Calculated properties

Within r2SCAN, a monoclinic N₂Na₂O₅(001) slab in C2 is found to have a specific surface energy of 0.27 J m⁻².
a monoclinic Ca₂NiSi₂(20-1) slab in C2/m (no spin) was studied in r2SCAN, where its specific surface energy equals 0.59 J m⁻².
Within r²SCAN+rVV10, the (110) surface of Zn2InTaN4 in I-42m is found to have a specific surface energy of 2.09 J m⁻².
The (011) surface of LaI2Cl in Cmcm was studied in r²SCAN+rVV10 (remark: perhaps lowered by a distortion), where its specific surface energy equals 0.21 J m⁻².
Within r2SCAN, the (111) surface of half-Heusler YAuSn in F-43m (remark: may be polar) is found to have a specific surface energy of 1.31 J m⁻².
Within r2SCAN, an orthorhombic AlAs₂BaLi(013) slab in Fddd is found to have a specific surface energy of 0.52 J m⁻².
Within r2SCAN, an orthorhombic B₈FeV₇(203) slab in Pmm2 is found to have a specific surface energy of 3.66 J m⁻².
a hexagonal Al₃InP₄(10-10) slab in P6₃mc was studied in r2SCAN, where its specific surface energy equals 0.81 J m⁻².
a tetragonal AlBeGaN₄Si(112) slab in I-4 was studied in r2SCAN, where its specific surface energy equals 2.86 J m⁻².
The (100) surface of La2TiRuO6 in P21/c was studied in r2SCAN, where its specific surface energy equals 1.43 J m⁻².
The (10-3) surface of CuReO4 in P21/c was studied in r²SCAN+U, where its specific surface energy equals 0.23 J m⁻².
Within r2SCAN, a cubic Be₂NiPt(210) slab in Fm-3m (no spin) is found to have a specific surface energy of 2.30 J m⁻².